Calculated properties

crystal, space group, theory, remark, result
molybdenum cobalt gallium selenide Mo4CoGaSe8, No. 216, PET-OMat-S (machine-learned potential), -, modulus of rigidity (Hill average) 38.58 GPa; E_VRH 102.1 GPa; elastic stiffness c11 143.2 GPa; elastic stiffness c12 72.46 GPa; elastic stiffness c44 40.91 GPa; Γ-point frequency of the computational cell's topmost phonon branch 368.9 1/cm
Ag-Cu compound Ag5Cu3, No. 25, EAM (force field), -, modulus of rigidity (Hill average) 31.12 GPa; E_VRH 85.58 GPa; Poisson's ratio (Voigt–Reuss–Hill average) 0.375; vL (polycrystal) 3.985 km/s; polycrystalline transverse sound velocity 1.782 km/s; Debye temperature ΘD from the average sound velocity 240.3 K
In5SSe2Te2, No. 160, SevenNet-l3i5 (machine-learned potential), -, modulus of rigidity (Hill average) 13.43 GPa; E_VRH 35.67 GPa; elastic stiffness c11 57.90 GPa; elastic stiffness c12 29.70 GPa; elastic stiffness c13 26.93 GPa; elastic stiffness c33 37.91 GPa
Pt-Au-Ag compound PtAu4Ag4, No. 139, EAM (force field), -, modulus of rigidity (Hill average) 35.77 GPa; E_VRH 99.41 GPa; elastic stiffness c11 218.2 GPa; elastic stiffness c12 103.2 GPa; elastic stiffness c13 134.8 GPa; elastic stiffness c33 170.0 GPa
Zr-V-Fe compound Zr2VFe3, No. 194, MACE-MPA-0 (machine-learned potential), -, modulus of rigidity (Hill average) 44.94 GPa; E_VRH 122.8 GPa; elastic stiffness c11 257.6 GPa; elastic stiffness c12 107.5 GPa; elastic stiffness c13 100.9 GPa; elastic stiffness c33 239.4 GPa
silver cobalt manganese telluride AgCo4MnTe8, No. 216, MACE-MPA-0 (machine-learned potential), -, modulus of rigidity (Hill average) 21.96 GPa; E_VRH 58.29 GPa; elastic stiffness c11 79.09 GPa; elastic stiffness c12 44.81 GPa; elastic stiffness c44 25.92 GPa; Γ-point frequency of the computational cell's topmost phonon branch 249.0 1/cm
Co4Ge3Nb4Si, No. 215, HSE06, -, "modulus of rigidity (Hill average) 117.7 GPa; E_VRH 297.4 GPa; E_mix (ref. NbCoGe and NbCoSi, both F-43m) 0.766 meV atom⁻¹; Poisson's ratio (Voigt–Reuss–Hill average) 0.264; vL (polycrystal) 6.771 km/s; polycrystalline transverse sound velocity 3.836 km/s"
Cs-K-In compound CsKIn3, No. 139, PBEsol, -, modulus of rigidity (Hill average) 9.10 GPa; E_VRH 23.50 GPa; elastic stiffness c11 49.80 GPa; elastic stiffness c12 6.41 GPa; elastic stiffness c13 7.26 GPa; elastic stiffness c33 30.70 GPa
Co-Pt-Cu compound Co2Pt3Cu7, No. 65, EAM (force field), -, "modulus of rigidity (Hill average) 52.28 GPa; E_VRH 141.8 GPa; Γ-point frequency of the computational cell's topmost phonon branch 273.8 1/cm; E_mix (ref. Co5Cu7 and Pt5Cu7, both Cmmm) -29.45 meV atom⁻¹; Poisson's ratio (Voigt–Reuss–Hill average) 0.356; vL (polycrystal) 4.187 km/s"
V-Al compound V2Al3, No. 12, PET-OMAD-S (machine-learned potential), -, modulus of rigidity (Hill average) 78.42 GPa; E_VRH 195.3 GPa; Poisson's ratio (Voigt–Reuss–Hill average) 0.245
La-Ce-Sn-Bi compound LaCe2Sn3Bi6, No. 12, PET-OMat-S (machine-learned potential), -, "modulus of rigidity (Hill average) 15.62 GPa; E_VRH 42.69 GPa; Γ-point frequency of the computational cell's topmost phonon branch 114.6 1/cm; E_mix (ref. LaSnBi2 and CeSnBi2, both P4/mmm) 0.345 meV atom⁻¹; Poisson's ratio (Voigt–Reuss–Hill average) 0.367; vL (polycrystal) 2.793 km/s"
BaZnSe2, Pnma, PBEsol, -, modulus of rigidity (Hill average) 17.65 GPa; E_VRH 46.14 GPa; Poisson's ratio (Voigt–Reuss–Hill average) 0.307; vL (polycrystal) 3.467 km/s; polycrystalline transverse sound velocity 1.830 km/s
iron(II) tantalate, No. 12, MACE-MPA-0 (machine-learned potential), -, modulus of rigidity (Hill average) 51.66 GPa; E_VRH 132.9 GPa; Poisson's ratio (Voigt–Reuss–Hill average) 0.286; vL (polycrystal) 4.843 km/s; polycrystalline transverse sound velocity 2.649 km/s; Debye temperature ΘD from the average sound velocity 375.2 K
Ag-Cu compound Ag2Cu7, No. 162, EAM (force field), -, modulus of rigidity (Hill average) 18.02 GPa; E_VRH 51.26 GPa; elastic stiffness c11 147.3 GPa; elastic stiffness c12 94.36 GPa; elastic stiffness c13 85.24 GPa; elastic stiffness c33 170.7 GPa
rubidium silver mercury selenide RbAgHgSe2, No. 119, HSE06, -, modulus of rigidity (Hill average) 9.58 GPa; E_VRH 25.36 GPa; elastic stiffness c11 56.48 GPa; elastic stiffness c12 8.98 GPa; elastic stiffness c13 13.38 GPa; elastic stiffness c33 34.85 GPa
NbW5Mo4, P4/mmm, MACE-MPA-0 (machine-learned potential), -, modulus of rigidity (Hill average) 130.0 GPa; E_VRH 345.0 GPa; elastic stiffness c11 560.2 GPa; elastic stiffness c12 220.2 GPa; elastic stiffness c13 221.3 GPa; elastic stiffness c33 553.9 GPa
La-Sc-Cu-Ni compound LaScCu3Ni, No. 156, PET-OMat-S (machine-learned potential), -, "modulus of rigidity (Hill average) 16.60 GPa; E_VRH 46.61 GPa; Γ-point frequency of the computational cell's topmost phonon branch 210.6 1/cm; E_mix (ref. LaScCu4 and LaScNi4, both P6/mmm) -7.275 meV atom⁻¹; Poisson's ratio (Voigt–Reuss–Hill average) 0.404; vL (polycrystal) 3.916 km/s"
zirconium niobium nitride ZrNbN, No. 129, SevenNet-0 (machine-learned potential), -, modulus of rigidity (Hill average) 40.32 GPa; E_VRH 111.0 GPa; elastic stiffness c11 225.6 GPa; elastic stiffness c12 145.7 GPa; elastic stiffness c13 117.5 GPa; elastic stiffness c33 169.2 GPa
Pd-Ag compound Pd4Ag5, No. 139, MACE-MPA-0 (machine-learned potential), -, modulus of rigidity (Hill average) 39.17 GPa; E_VRH 105.3 GPa; elastic stiffness c11 177.3 GPa; elastic stiffness c12 62.67 GPa; elastic stiffness c13 96.83 GPa; elastic stiffness c33 142.3 GPa
Ti-Co-Pd compound Ti4Co3Pd, No. 166, r2SCAN, doubtful, modulus of rigidity (Hill average) 63.57 GPa; E_VRH 167.9 GPa; elastic stiffness c11 247.7 GPa; elastic stiffness c12 119.6 GPa; elastic stiffness c13 102.2 GPa; elastic stiffness c33 261.5 GPa
titanium rhodium nickel boride Ti2Rh4Ni2B, No. 139, PET-OMat-S (machine-learned potential), -, modulus of rigidity (Hill average) 88.51 GPa; E_VRH 233.3 GPa; elastic stiffness c11 354.2 GPa; elastic stiffness c12 134.2 GPa; elastic stiffness c13 157.4 GPa; elastic stiffness c33 315.4 GPa
Ag2Al2SeS3, C2, r2SCAN, -, "modulus of rigidity (Hill average) 19.45 GPa; E_VRH 53.21 GPa; E_mix (ref. AgAlS2 and AgAlSe2, both I-42d) 3.375 meV atom⁻¹; Poisson's ratio (Voigt–Reuss–Hill average) 0.368; vL (polycrystal) 4.707 km/s; polycrystalline transverse sound velocity 2.150 km/s"
BeHg4Te5, I-4, SevenNet-l3i5 (machine-learned potential), -, modulus of rigidity (Hill average) 13.54 GPa; E_VRH 36.26 GPa; elastic stiffness c11 52.58 GPa; elastic stiffness c12 28.16 GPa; elastic stiffness c13 32.34 GPa; elastic stiffness c33 48.34 GPa
hafnium iron boride HfFeB4, No. 65, MACE-MPA-0 (machine-learned potential), -, modulus of rigidity (Hill average) 193.0 GPa; E_VRH 477.3 GPa; Poisson's ratio (Voigt–Reuss–Hill average) 0.237; vL (polycrystal) 7.876 km/s; polycrystalline transverse sound velocity 4.626 km/s; Debye temperature ΘD from the average sound velocity 747.5 K